- SiC (P6cc, no. 184): HSE06 calculated band-gap energy 3.53 eV; vs measured: SiC (phase not stated): band gap 2.99 eV (indirect)